DFT results

Ga3 Ni8 Ti1 (space group P2/m, No. 10) by a learned potential, quasi-harmonic to first order, on a structure that the potential relaxed and DFT didn't => mean linear thermal expansion at 300 K by a learned potential 12.0 10⁻⁶/K, mean linear thermal expansion from 300 to 1000 K by a learned potential 12.6 10⁻⁶/K, mean Grüneisen parameter at 300 K by a learned potential 1.92, thermal pressure coefficient at 300 K by a learned potential 6.32 MPa/K
Co8 Gd3 (space group Im-3m, No. 229) by a learned potential, quasi-harmonic to first order, on a structure that the potential relaxed and DFT didn't => mean linear thermal expansion at 300 K by a learned potential 10.9 10⁻⁶/K, mean linear thermal expansion from 300 to 1000 K by a learned potential 11.3 10⁻⁶/K, mean Grüneisen parameter at 300 K by a learned potential 1.41, thermal pressure coefficient at 300 K by a learned potential 3.61 MPa/K, thermal expansion along a at 300 K by a learned potential 10.9 10⁻⁶/K, thermal expansion along b at 300 K by a learned potential 10.9 10⁻⁶/K
Ga1 In5 Li6 Ni3 O15 (space group C2/c, No. 15) by a learned potential, quasi-harmonic to first order, on a structure that the potential relaxed and DFT didn't => mean linear thermal expansion at 300 K by a learned potential 13.5 10⁻⁶/K, mean linear thermal expansion from 300 to 1000 K by a learned potential 15.4 10⁻⁶/K, mean Grüneisen parameter at 300 K by a learned potential 1.62, thermal pressure coefficient at 300 K by a learned potential 5.34 MPa/K
As4 Au3 La3 (space group I-43d, No. 220) by a learned potential, quasi-harmonic to first order, on a structure that the potential relaxed and DFT didn't => mean linear thermal expansion at 300 K by a learned potential 12.2 10⁻⁶/K, mean linear thermal expansion from 300 to 1000 K by a learned potential 12.5 10⁻⁶/K, mean Grüneisen parameter at 300 K by a learned potential 2.00, thermal pressure coefficient at 300 K by a learned potential 3.49 MPa/K, thermal expansion along a at 300 K by a learned potential 12.2 10⁻⁶/K, thermal expansion along b at 300 K by a learned potential 12.2 10⁻⁶/K
YReCo (space group Imma) by a learned potential, quasi-harmonic to first order, on a structure that the potential relaxed and DFT didn't => mean linear thermal expansion at 300 K by a learned potential 7.8 10⁻⁶/K, mean linear thermal expansion from 300 to 1000 K by a learned potential 8.1 10⁻⁶/K, mean Grüneisen parameter at 300 K by a learned potential 1.45, thermal pressure coefficient at 300 K by a learned potential 3.36 MPa/K, thermal expansion along a at 300 K by a learned potential 10.4 10⁻⁶/K, thermal expansion along b at 300 K by a learned potential 7.2 10⁻⁶/K